## orthorhombic BaAu2GeS4 (C222_1, orthorhombic)
DFT-r2SCAN results
mean Bader basin volume V_Bader of Ba: 28.0 Å3
mean Bader basin volume V_Bader of Au: 25.6 Å3
mean Bader basin volume V_Bader of Ge: 13.0 Å3
mean Bader basin volume V_Bader of S: 26.8 Å3

## monoclinic Y3Ir2Si4 (C2/m, monoclinic)
DFT-r2SCAN results
mean Bader basin volume V_Bader of Y: 15.1 Å3
mean Bader basin volume V_Bader of Ir: 29.3 Å3
mean Bader basin volume V_Bader of Si: 18.3 Å3

## monoclinic TcO3F (pertechnetyl fluoride) (P2_1/c, monoclinic)
r²SCAN+rVV10 results
mean Bader basin volume V_Bader of Tc: 9.0 Å3
mean Bader basin volume V_Bader of O: 14.5 Å3
mean Bader basin volume V_Bader of F: 12.5 Å3

## monoclinic Y2NiGe2 (C2/m, monoclinic)
DFT-r2SCAN results
mean Bader basin volume V_Bader of Y: 16.3 Å3
mean Bader basin volume V_Bader of Ni: 16.9 Å3
mean Bader basin volume V_Bader of Ge: 24.6 Å3

## orthorhombic NbRhIrPt (Pmmm, orthorhombic)
DFT-r2SCAN results
mean Bader basin volume V_Bader of Nb: 11.5 Å3
mean Bader basin volume V_Bader of Rh: 14.6 Å3
mean Bader basin volume V_Bader of Ir: 16.8 Å3
mean Bader basin volume V_Bader of Pt: 16.8 Å3

## monoclinic La5Pd2Ge5 (C2/m, monoclinic)
DFT-r2SCAN results
mean Bader basin volume V_Bader of La: 23.3 Å3
mean Bader basin volume V_Bader of Pd: 22.7 Å3
mean Bader basin volume V_Bader of Ge: 28.5 Å3

## chalcopyrite-type CuPN2
DFT-r2SCAN results
mean Bader basin volume V_Bader of Cu: 11.0 Å3
mean Bader basin volume V_Bader of P: 3.4 Å3
mean Bader basin volume V_Bader of N: 11.9 Å3

## Sc3NiSi3 (C2/m)
DFT-r2SCAN results
mean Bader basin volume V_Bader of Sc: 11.4 Å3
mean Bader basin volume V_Bader of Ni: 15.7 Å3
mean Bader basin volume V_Bader of Si: 22.3 Å3

## triclinic La2V2N5 (P1, triclinic)
DFT-r2SCAN results
mean Bader basin volume V_Bader of La: 18.5 Å3
mean Bader basin volume V_Bader of V: 8.1 Å3
mean Bader basin volume V_Bader of N: 14.2 Å3

## La6FeBr10 (P41)
r²SCAN+rVV10 results
mean Bader basin volume V_Bader of La: 24.1 Å3
mean Bader basin volume V_Bader of Fe: 25.3 Å3
mean Bader basin volume V_Bader of Br: 34.1 Å3

## orthorhombic SiO2 (silica) (Pmmn, orthorhombic)
DFT-r2SCAN results
mean Bader basin volume V_Bader of Si: 2.7 Å3
mean Bader basin volume V_Bader of O: 18.7 Å3

## orthorhombic Fe5Ir (Cmmm, orthorhombic)
DFT-r2SCAN results
mean Bader basin volume V_Bader of Fe: 11.1 Å3
mean Bader basin volume V_Bader of Ir: 18.6 Å3

## cubic MnRuBe4 (F-43m, cubic)
DFT-r2SCAN results
mean Bader basin volume V_Bader of Mn: 11.1 Å3
mean Bader basin volume V_Bader of Ru: 23.2 Å3
mean Bader basin volume V_Bader of Be: 2.6 Å3

## orthorhombic Y3Cu8Al3 (Immm, orthorhombic)
DFT-r2SCAN results
mean Bader basin volume V_Bader of Y: 15.2 Å3
mean Bader basin volume V_Bader of Cu: 18.2 Å3
mean Bader basin volume V_Bader of Al: 12.2 Å3

## tetragonal W4FeIr5 (P4/mmm, tetragonal)
DFT-r2SCAN results
mean Bader basin volume V_Bader of W: 13.0 Å3
mean Bader basin volume V_Bader of Fe: 9.6 Å3
mean Bader basin volume V_Bader of Ir: 16.8 Å3

## YNbON2 (P1)
DFT-r2SCAN results
mean Bader basin volume V_Bader of Y: 12.6 Å3
mean Bader basin volume V_Bader of Nb: 9.6 Å3
mean Bader basin volume V_Bader of O: 12.6 Å3
mean Bader basin volume V_Bader of N: 13.7 Å3